At the DD-PBE0 on HSE06 geometries level, an Al-for-Hf substitution complexed with H at an interstitial site in m-hafnium dioxide (charge -1, spin 1/2, about C1 symmetry, nucleus: O with 4 Hf at 2.12 to 2.28 Å, 2.16 Å from the atom with the most spin) (remark: this charge is never the stable one; the sign means little, as η is near 1) shows a quadrupole coupling eQVzz/h of ¹⁷O of -0.43 MHz.